Simulation summary

La2CuZnSi2 (space group P-6m2) by r2SCAN meta-GGA -> resistivity at 300 K 121.1 μΩ cm
In$_{3}$AgAs$_{2}$S$_{2}$ (space group P-4m2), at 1.5 GPa by rSCAN -> volume 25.8 Å³ per atom